Simulation summary

Calculations on Al2Fe5MnNb4 in No. 38 with PET-OMat-S (machine-learned potential) yield a bulk elastic modulus of 180 GPa.
Calculations on Ga5Sc3N8 in No. 119 with MACE-MPA-0+D3(BJ) (machine-learned potential) yield a bulk elastic modulus of 148 GPa.